Formula & Symmetry & Functional & Result \\
\hline
V$_{5}$HfC$_{3}$N$_{3}$ & P3m1 & r2SCAN+SOC & D(E) averaged from about 0.4 eV below to about 0.4 eV above E$_{F}$ 0.488 states/eV per atom \\
In$_{4}$Au$_{4}$Sc$_{2}$YLa & C2/m & DFT-PBEsol & D(E) averaged from about 0.4 eV below to about 0.4 eV above E$_{F}$ 0.658 states/eV per atom; modulus of rigidity (Hill average) 31.04 GPa; E$_{Hill}$ 82.80 GPa; VRH Poisson's ratio 0.334; polycrystalline longitudinal elastic wave velocity v$_{l}$ 3.539 km/s; transverse elastic wave velocity in the polycrystal 1.768 km/s \\